First-principles data

With DFT-PBE, we obtain for the point defect Ta_Hf (8-fold site) in ordered Hf0.75Ti0.25O2 (space group Fmm2) (1 out of 6) (remark: doubtful) a total spin magnetic moment of the cell of 1 μ_B.
With DFT-PBE, we obtain for the point defect Ga_Si in ZnSiN2 (space group R3m) ((0001) biaxial strain ε∥ = -1.6% (ordered-cell indexing), 1 of 7 sublattice sites) a substitutional energy of 0.96 eV.
Calculations on Hf2ZrTi4N7 (space group I4mm) with PET-OMat-S (machine-learned potential) yield a K0 of 247 GPa.
Calculations on a sheet of Cr2SbBr2I (space group Pmm2) (1 layer) with DFT (LDA) (remark: doubtful) yield an electronic density of states near the Fermi level (within about 0.2 eV) of 0.618 states/eV per atom.